Simulation summary

- SeO2 in P4_12_12: r2SCAN+rVV10 highest vibration at Γ, without the longitudinal shift 853 cm⁻¹
- CuZn4O5 in I-4: r2SCAN+U highest vibration at Γ, without the longitudinal shift 554 cm⁻¹, share of the strongest infrared line in the strength of all 50 %, strength of the strongest infrared line 2878 km/mol per formula unit, strength per volume of all the infrared lines 49.43 km/mol per Å³, frequency of the strongest infrared line 370 cm⁻¹